First-principles data

formula  space group  system  theory  result
FeMoSi2  -  (001) film, about 9 Å thick (on the ordered crystal's own axes), with Cr for the outermost Mo  DFT (r2SCAN)  N(E) within ~0.2 eV of E$_F$ 0.511 states/eV per atom; spin polarization near the Fermi level -10.79 %; maximum local spin moment 3.071 μB
MoCu$_2$Al (110) surface  P4/mmm  5.9 Å film  DFT (LDA)  N(E) within ~0.2 eV of E$_F$ 0.684 states/eV per atom